DFT results

C2H4N2S2 [P21/c] (under an applied pressure of 3 GPa) was studied in r²SCAN+D3(BJ) (remark: doubtful), where its electron effective mass equals 1.90 m₀.
Within GGA-PBEsol, CuCoNi4Ru2 [C222] (in the Ru2Ir4CoCu lattice) (remark: doubtful) is found to have a DOS within ~0.2 eV of E_F of 1.641 states/eV per atom, a spin polarization around the Fermi energy of -13.34 % and a max. atomic spin moment m_s of 1.750 μ_B.
Sc6AlGaO2 [Fmmm] (-1% uniaxial strain along [010]) was studied in HSE, where its DOS within ~0.2 eV of E_F equals 0.406 states/eV per atom, its total energy per atom referenced to zero strain equals 1.031 meV/atom and its uniaxial stress σ (positive in tension) equals -2.021 GPa.
Zr3Pb2O8 [C2/m] was studied in SevenNet-l3i5 (machine-learned potential), where its volume equals 16.5 Å^3/atom.